{"formula": "CHCHCCHCH adsorption on Ni-terminated δ-Ni2Si(100), axes ordered b < a < c", "xc": "rev-vdW-DF2", "shortest interfacial C–Ni bond, adsorbate C to surface Ni [Å]": 1.90, "shortest interfacial C–Si bond, adsorbate C to surface Si [Å]": 1.87, "intra-adsorbate C–H bond length [Å]": 1.10, "longest C–C bond in the adsorbed species [Å]": 1.44}
{"formula": "CH3CH(CH3)NCCH3 on Al/Ni-terminated NiAl(110)", "xc": "rev-vdW-DF2", "shortest interfacial C–Ni bond, adsorbate C to surface Ni [Å]": 1.92, "shortest interfacial N–Al bond, adsorbate N to surface Al [Å]": 1.96, "longest C–C bond in the adsorbed species [Å]": 1.53, "longest C–N bond in the adsorbed species [Å]": 1.48}
{"formula": "C6H5NH2 on clean Ni(111)", "case": "undissociated, 1.20 molecules/nm²", "xc": "r2SCAN+rVV10", "closest bonding distance of adsorbate C to surface Ni [Å]": 2.01, "closest bonding distance of adsorbate N to surface Ni [Å]": 2.05, "largest Δd(C-C) on adsorption [Å]": 0.065, "largest change in C-N bond length on adsorption [Å]": 0.038}
{"formula": "adsorbed W(CO)6 on clean Pnma NiSi(010), with b the shortest cell edge", "case": "undissociated, 0.89 molecules/nm²", "xc": "rev-vdW-DF2", "remark": "the thin slab distorts; the surface is metastable, as it has a lower form; a bond of the surface opens", "closest bonding distance of adsorbate C to surface Ni [Å]": 1.89}